Simulation summary

We ran r2SCAN+rVV10 on O5PV in No. 85 (at 300 K) and found that its median group speed of heat-carrying modes in the direction of poorest heat conduction is 1.9 km s⁻¹ and its median τ of heat-carrying phonons along the direction of lowest κ is 13 ps.
We ran DFT (r2SCAN) on KNdO3Pd in No. 12 (at 300 K) and found that its median group velocity of heat-carrying phonons along the direction of highest thermal conductivity is 2.7 km s⁻¹ and its median phonon scattering time for heat-carrying modes in the direction of best heat conduction is 14 ps.
We ran r2SCAN+rVV10 on W3MoSe4S4 in P3m1 (at 300 K) and found that its median group velocity of heat-carrying phonons along the direction of highest thermal conductivity is 2.4 km s⁻¹ and its median phonon scattering time for heat-carrying modes in the direction of best heat conduction is 57 ps.
We ran DFT (r2SCAN) on Au2BaGeS4 in No. 20 (at 600 K) and found that its median group speed of heat-carrying modes in the direction of poorest heat conduction is 0.82 km s⁻¹ and its median τ of heat-carrying phonons along the direction of lowest κ is 5.4 ps.
We ran r2SCAN+U on MnO6PdTe in No. 163 (at 300 K) and found that its median group velocity of heat-carrying phonons along the direction of highest thermal conductivity is 2.6 km s⁻¹ and its median phonon scattering time for heat-carrying modes in the direction of best heat conduction is 15 ps.
We ran DFT (r2SCAN) on INaNiO6 in No. 149 (at 600 K) and found that its median group velocity of heat-carrying phonons along the direction of highest thermal conductivity is 3.0 km s⁻¹ and its median phonon scattering time for heat-carrying modes in the direction of best heat conduction is 4.9 ps.
We ran r2SCAN+rVV10 on PtS2 in R-3m (at 600 K) and found that its median group speed of heat-carrying modes in the direction of poorest heat conduction is 0.88 km s⁻¹ and its median τ of heat-carrying phonons along the direction of lowest κ is 32 ps.
We ran DFT (r2SCAN) on BF3OSr in No. 14 (at 600 K) and found that its median group velocity of heat-carrying phonons along the direction of highest thermal conductivity is 2.1 km s⁻¹ and its median phonon scattering time for heat-carrying modes in the direction of best heat conduction is 0.52 ps.
When As2SSe2 in No. 12 (at 300 K) is calculated with r2SCAN+rVV10, the median group speed of heat-carrying modes in the direction of poorest heat conduction is 1.2 km s⁻¹ and the median τ of heat-carrying phonons along the direction of lowest κ is 18 ps.
When FeOCl in Pmmn (at 600 K) is calculated with r2SCAN+U+rVV10, the median group speed of heat-carrying modes in the direction of poorest heat conduction is 1.8 km s⁻¹ and the median τ of heat-carrying phonons along the direction of lowest κ is 30 ps.
We ran r2SCAN+rVV10 on La2OTe2 in No. 72 (at 300 K) and found that its median group velocity of heat-carrying phonons along the direction of highest thermal conductivity is 1.7 km s⁻¹ and its median phonon scattering time for heat-carrying modes in the direction of best heat conduction is 7.5 ps.
We ran r2SCAN+U on Cs2F4V in No. 139 (at 300 K) and found that its median group speed of heat-carrying modes in the direction of poorest heat conduction is 1.4 km s⁻¹ and its median τ of heat-carrying phonons along the direction of lowest κ is 29 ps.
When Ga2MgTe4 in No. 121 (at 300 K) is calculated with r2SCAN+rVV10, the median group speed of heat-carrying modes in the direction of poorest heat conduction is 1.3 km s⁻¹ and the median τ of heat-carrying phonons along the direction of lowest κ is 53 ps.
When MoS6Se2W3 in No. 156 (at 600 K) is calculated with r2SCAN+rVV10, the median group speed of heat-carrying modes in the direction of poorest heat conduction is 1.4 km s⁻¹ and the median τ of heat-carrying phonons along the direction of lowest κ is 92 ps.
When brannerite-type MgO6V2 in No. 12 (at 600 K) is calculated with r2SCAN+rVV10, the median group speed of heat-carrying modes in the direction of poorest heat conduction is 1.9 km s⁻¹ and the median τ of heat-carrying phonons along the direction of lowest κ is 1.2 ps.
When BrOPr in No. 129 (at 300 K) is calculated with r2SCAN+rVV10, the median group speed of heat-carrying modes in the direction of poorest heat conduction is 1.2 km s⁻¹ and the median τ of heat-carrying phonons along the direction of lowest κ is 8.0 ps.